DFT results

tetragonal ZrOS [P4/nmm] | r2SCAN meta-GGA | modulus of rigidity: 93 GPa | Young's modulus E: 238 GPa
Cd₂Sn₃O₈ (cadmium tin oxide) [C2/m] | r2SCAN meta-GGA | modulus of rigidity: 36 GPa | Young's modulus E: 98 GPa